Computed values

SnAl3Sr2 in R-3m by r2SCAN meta-GGA → interband ε2 (0.5 eV) 48, interband ε2 (0.75 eV) 45, interband ε2 (1 eV) 40, interband ε2 (1.25 eV) 39, interband ε2 (1.5 eV) 32, interband ε2 (2 eV) 17
PtIrRhHf in Pmmm by r2SCAN meta-GGA → interband ε2 (0.5 eV) 14, interband ε2 (0.75 eV) 29, interband ε2 (1 eV) 35, interband ε2 (1.25 eV) 30, interband ε2 (1.5 eV) 28, interband ε2 (2 eV) 18
Rh3Sc2Ca in P4/mmm by r2SCAN meta-GGA → interband ε2 (3 eV) 5.9, interband ε2 (5 eV) 11
RhSrBaAs in Amm2 by r2SCAN+rVV10 → interband ε2 (3 eV) 9.3, interband ε2 (5 eV) 6.1
LaSb2P in Pm by r2SCAN+rVV10 → interband ε2 (0.5 eV) 60, interband ε2 (0.75 eV) 47, interband ε2 (1 eV) 33, interband ε2 (1.25 eV) 25, interband ε2 (1.5 eV) 24, interband ε2 (2 eV) 18
LaPdPtIn2 in P4/nmm by r2SCAN meta-GGA → interband ε2 (3 eV) 9.1, interband ε2 (5 eV) 5.9
Cu4Zr3Si2 in P-62m by r2SCAN meta-GGA → interband ε2 (0.5 eV) 41, interband ε2 (0.75 eV) 28, interband ε2 (1 eV) 26, interband ε2 (1.25 eV) 24, interband ε2 (1.5 eV) 24, interband ε2 (2 eV) 23
Cu3SbTe4 in I-42m by r2SCAN+rVV10 → interband ε2 (3 eV) 8.5, interband ε2 (5 eV) 7.4
AgAuZn4 in F-43m by r2SCAN meta-GGA → interband ε2 (3 eV) 12, interband ε2 (5 eV) 4.1
NiNbTeSe in Pmna by r2SCAN+rVV10 → interband ε2 (3 eV) 12, interband ε2 (5 eV) 7.4
MgIn4Sn5 in P4/mmm by r2SCAN meta-GGA → interband ε2 (3 eV) 5.9, interband ε2 (5 eV) 1.9
Co6AlGe in P4/mmm by r2SCAN meta-GGA → interband ε2 (0.5 eV) 34, interband ε2 (0.75 eV) 22, interband ε2 (1 eV) 14, interband ε2 (1.25 eV) 23, interband ε2 (1.5 eV) 23, interband ε2 (2 eV) 21